Calculated properties

ordered Sn$_{0.5}$Ge$_{0.5}$HfBr$_{6}$ [No. 12] was studied in r2SCAN+rVV10, where its mixing enthalpy with respect to C2/m SnHfBr$_{6}$ and C2/m GeHfBr$_{6}$ equals 1.222 meV atom⁻¹.